First-principles data

DFT-PBE run on Mo2FeB in Cmcm finished: E_form = -0.08 eV atom⁻¹
DFT-r2SCAN run on F7K3Th in P4/mbm, no. 127 finished: E_form = -3.53 eV atom⁻¹
DFT-PBEsol run on AsTiZr in Pnma, no. 62 finished: E_form = -1.06 eV atom⁻¹
DFT-r2SCAN run on Cl6Li2Te in P-31m, no. 162 finished: E_form = -1.27 eV atom⁻¹
DFT-r2SCAN run on potassium perchlorate (KClO4) in Cmcm, no. 63 finished: E_form = -0.72 eV atom⁻¹ [experiment: KClO4 (Pnma): formation enthalpy = -433.4 kJ/mol]
vdW-DF3-opt2 run on BiGaO3 in Cm, no. 8 finished: E_form = -1.67 eV atom⁻¹
optB86b-vdW run on (H3O)Cl·H2O in Cm, no spin finished: E_form = -0.97 eV atom⁻¹
DFT-r2SCAN run on Hf2Ni9Sc in R-3m, no. 166 finished: E_form = -0.46 eV atom⁻¹
r2SCAN+rVV10 run on CsNa2BP2 in I4/mmm finished: E_form = -0.53 eV atom⁻¹
r2SCAN+rVV10 run on copper disulfide (CuS2) in P-42_1m, no. 113 finished: E_form = -0.15 eV atom⁻¹
DFT-r2SCAN run on Cu2SiTe3 in C222 finished: E_form = -0.09 eV atom⁻¹
DFT-PBE run on Hf2K2O5 in Fddd, no. 70 finished: E_form = -2.71 eV atom⁻¹
DFT-PBE run on Ce2CuAs4 in I-4m2 finished: E_form = -0.90 eV atom⁻¹
r2SCAN+rVV10 run on HgNbO5Tl3 in Cm, no. 8 finished: E_form = -1.43 eV atom⁻¹
r2SCAN+rVV10 run on B2MgSe4 in I-4, no. 82 finished: E_form = -0.51 eV atom⁻¹
DFT-PBE run on MoN2Nb in P6_3/mmc, no. 194 finished: E_form = -0.74 eV atom⁻¹
DFT-r2SCAN run on SrMnGe in P4/nmm, no spin finished: E_form = -0.01 eV atom⁻¹
DFT-HSE06 run on bismuth oxyfluoride (BiOF) in Pbcm, no. 57 finished: E_form = -1.77 eV atom⁻¹
DFT-PBE run on H7RbY2 in P-3m1, no. 164 finished: E_form = -0.38 eV atom⁻¹
DFT-r2SCAN run on Co3LiO4 in Pmn2_1, no. 31 finished: E_form = -1.36 eV atom⁻¹
DFT-r2SCAN run on Ba2Cl3Se in I4/mmm, no. 139 finished: E_form = -2.54 eV atom⁻¹
DFT-PBE run on N2SrZr in P4/nmm, no. 129 finished: E_form = -1.33 eV atom⁻¹
DFT-r2SCAN run on Cs2F6KSc in Fm-3m, no. 225 finished: E_form = -3.61 eV atom⁻¹
DFT-r2SCAN run on F2LiNa in Fd-3m, no. 227 finished: E_form = -3.02 eV atom⁻¹